First-principles data

1. gas-phase dissociative electron attachment e⁻ + FeCp(SiH3)(CO)2 → FeCp(SiH3)(CO)⁻ + CO: ωB97M-V//ωB97X-D3(BJ) (remark: not checked against measurements; the double hybrid and the other functionals disagree) thermochemical threshold E_th(0 K) 0.12 eV
2. the reaction cyclo[CH(SiCl2)CHCHCHCH]* → cyclo[CH(SiCl)CHCHCHCH]* + Cl* on Si-terminated TaSi2(10-12): optB88-vdW//rev-vdW-DF2 (remark: not checked against measurements) ΔE_r (each adsorbed species calculated separately) -0.11 eV
3. SiO2 on Si(001) (model 2), Si dangling bond (backed by three Si, a centre of the Pb family) near the interface, 1.2 Å into the Si from interface 2, total charge 0, reaction: Si-H + H2O → Si-OH + H2: HSE (remark: one path at one site in one model; a route with other bond changes is lower; not checked against measurements) activation energy of the forward reaction 1.89 eV, reverse reaction barrier 2.11 eV
4. CoSi2 [Fm-3m], dissolved Ni, rich limits set by the pure elements or spontaneous vacancies, ignoring other compounds: RPBE on r2SCAN geometries (remark: not checked against measurements) Q_int (equilibrium, Co-rich, from the most stable site) 2.63 eV, Q_int (equilibrium, Si-rich, from the most stable site) 3.23 eV
5. clean Si(100)-p(2×2) with buckled dimers, C atom (bonded to 3 H and N) of intact adsorbed MeNH2, coverage 0.85 per nm²: PBEsol ΔSCF on r2SCAN+rVV10 geometries C 1s core-electron binding energy (CEBE) from the adsorbate-free substrate's vacuum level on a scale anchored to one measured line 291.55 eV
6. cubic magnesia [#225], point defect Zn_{Mg}, neutral: HSE06 (partly with r2SCAN force constants) + T-matrix and Boltzmann transport (remark: the same calculation in r2SCAN missed its lab check) κ_ph (T = 300 K, n_def = 1 × 10¹⁷ cm⁻³) 54.8 W/(m K), κ_ph (T = 300 K, n_def = 1 × 10¹⁸ cm⁻³) 54.7 W/(m K), phonon thermal conductivity at 300 K and a defect density of 1 × 10¹⁹ cm⁻³ 53.4 W/(m K), k_ph (300 K, defect conc. 1e20 cm⁻³) 46.7 W/(m K), lattice thermal conductivity at 300 K for a defect concentration of 1 × 10²¹ cm⁻³ 29.2 W/(m K)
7. subsurface interstitial F under the W(110) surface, 1.8 F atoms/nm², most stable site 2.15 to 4.3 Å deep: rev-vdW-DF2 h_F above the clean-surface top atomic plane -3.71 Å, distance from the fluorine atom to its nearest tungsten neighbor 2.04 Å, atoms-in-molecules (AIM) charge of fluorine -0.83 e
8. the gas-phase ligand exchange MoI4 + BH3 → MoHI3 + BH2I: collision-limit rate theory on ωB97M-V//ωB97X-D3(BJ) (remark: not checked against measurements; no saddle was found, and the real rate may be far lower) log₁₀ of an upper limit to the reaction efficiency per collision at 100 °C in the high-pressure limit -4.8, log₁₀ of an upper limit to the reaction efficiency per collision at 200 °C in the high-pressure limit -3.3, log₁₀ of an upper limit to the reaction efficiency per collision at 300 °C in the high-pressure limit -2.4, log₁₀ of an upper limit to the reaction efficiency per collision at 400 °C in the high-pressure limit -1.7
9. the gas-phase ion-pair formation e⁻ + SiMe2(iBu) → SiMe2⁻ + iBu⁺ (rearranged) + e⁻: r2SCAN-D4//ωB97X-D3(BJ) (remark: not checked against measurements) thermochemical threshold E_th(0 K) 8.47 eV
10. gas-phase dissociation S(OH)(OEt)⁺ → S(OEt)⁺ + OH: ωB97M-V//ωB97X-D3(BJ) (remark: not checked against measurements) ΔE_diss(0 K) 3.55 eV
11. RuAl(110) (clean surface), surface Al atom (bonded to 6 Ru and 4 Al, and to W of the adsorbate; 0.1 Å below the adsorbate-free surface's top heavy atom; one of 2 alike) beside reacted WCl6 (split into Cl4W (on Al and Ru) and 2 × Cl (on Al and Ru)), coverage 1.00 per nm²: r2SCAN+rVV10 (remark: other products may be lower) minimum Al–Ru bond length 2.52 Å, maximum bond distance r_max(Al–Ru) 2.63 Å, shortest Al–Al bond length 2.91 Å, longest Al–Al bond length 2.99 Å, r(Al_surf–W_ads) 3.03 Å
12. nitrogen incorporated in place of oxygen in the amorphous InGaZnO₄ network, at an O site originally bonded to Ga at 1.90 Å, Zn at 2.13 Å, In at 2.18 Å, In at 2.25 Å: DD-PBE0 (remark: a learned potential made the glass; not checked against measurements, and a related check on crystals missed; a single hole may be bound too weakly; one site in one model) effective two-electron correlation energy (U_eff) 0.00 eV
13. fragmentation of surface-bound MoO(NH₂)Cl₄ into surface-bound MoOCl₄ and NH₂ on the (001) face of beta-Mo₂N terminated by molybdenum and nitrogen: harmonic transition-state theory on RPBE//rev-vdW-DF2 (remark: the barrier may be too low, as DFT didn't follow the whole path) log10 of the rate constant of the forward reaction in s⁻¹ at 200 °C 7.2, log10 of the rate constant of the forward reaction in s⁻¹ at 300 °C 8.1, log10 of the rate constant of the forward reaction in s⁻¹ at 400 °C 8.8, lg(k_rev/s⁻¹) at 300 °C, site-normalised, unit coverages -12.0
14. cubic diamond (C), Mn on C's site: DD-RSH-CAM Mn–C nearest-neighbour bond length for charge +1 1.77 Å, displacement of Mn from the lattice site in charge state +1 0.04 Å, Mn–C nearest-neighbour bond length for charge 0 1.74 Å, displacement of Mn from the lattice site in charge state 0 0.03 Å, Mn–C nearest-neighbour bond length for charge -1 1.74 Å, displacement of Mn from the lattice site in charge state -1 0.01 Å
15. orthorhombic hafnia [#29], point defect W_{Hf}: r2SCAN with HSE06 band edges (remark: spin-orbit coupling matters here, and is left out; less sure for a partly filled d or f shell; the host's gap may be too narrow) charge-state transition level (+/2+) referenced to the VBM 2.96 eV, charge-state transition level (+/2+) under the CBM 3.12 eV, charge-state transition level (0/+) referenced to the VBM 3.30 eV, charge-state transition level (0/+) under the CBM 2.78 eV, charge-state transition level (−/0) referenced to the VBM 4.66 eV, charge-state transition level (−/0) under the CBM 1.42 eV
16. the reaction CH2C(C)CC(CH)CH* → CH2C(C)CCCH* + CH* on Ru(10-15): r2SCAN+rVV10//rev-vdW-DF2 (remark: not checked against measurements) ΔE_r (each adsorbed species calculated separately) -1.08 eV